DFT results

formula, symmetry, functional, formation energy [eV per atom], experiment
YAu3Ga, No. 62, DFT-r2SCAN, -0.64, -
ScPt2Zn3, No. 191, DFT-r2SCAN, -0.72, -
W2MnFe5B2, No. 127, DFT-r2SCAN, -0.04, -
Th3P4-type U3As4, I-43d, DFT-r2SCAN, -1.08, formation enthalpy = -720 kJ/mol (298 K)
La2NbN3, No. 15, DFT-r2SCAN, -1.46, -
Tl5Zr2F13, No. 12, DFT-r2SCAN, -3.02, -
C6H12O14P2Zn, No. 2, r2SCAN+rVV10, -1.13, -
MgCoIn, No. 47, DFT-r2SCAN, 0.05, -
Ba3Sr4Ca5, No. 2, DFT-r2SCAN, 0.05, -
K2(N3)Cl, P4/mbm, DFT-r2SCAN, -0.85, -
Ra2OsH6, No. 225, DFT-r2SCAN, -0.57, -
LiAg5Br2Cl4, No. 38, r2SCAN+rVV10, -0.78, -
FeAuF6, R-3, r2SCAN+U, -1.81, -
RbLi2ScCl6, No. 148, r2SCAN+rVV10, -2.33, -
W2MoTe2Se2S2, P3m1, r2SCAN+rVV10, -0.54, -
Zr2CSe, No. 160, DFT-r2SCAN, -1.37, -
PdPtAu4, No. 38, DFT-r2SCAN, -0.01, -
Zr2CoAl3, P63/mmc, DFT-r2SCAN, -0.56, -
TaFe, No. 221, DFT-r2SCAN, -0.05, -
LaAcSn6, P4/mmm, DFT-r2SCAN, -0.53, -
Tl3MnPu2Te6, C2/m, r2SCAN+rVV10, -0.81, -
Y3Mg7Cu2, No. 166, DFT-r2SCAN, -0.07, -
Zr2VFe3, R-3m, DFT-r2SCAN, -0.15, -
ScPd2Sn2, No. 59, DFT-r2SCAN, -0.72, -
HoGa3, No. 166, DFT-r2SCAN, -0.56, -
Na4In3RuO8, No. 166, DFT-r2SCAN, -1.72, -
CaMg14ZnO16, No. 123, DFT-r2SCAN, -2.86, -
YAgIn5, P4/mmm, DFT-r2SCAN, -0.29, -
La3MnBi5, P63/mcm, r2SCAN+rVV10, -0.85, -
ordered LaSe0.5S0.5, No. 166, r2SCAN+rVV10, -2.37, -
Y6SnP2Te3, No. 12, r2SCAN+rVV10, -1.63, -
Ca3IrSn3, No. 12, DFT-r2SCAN, -0.71, -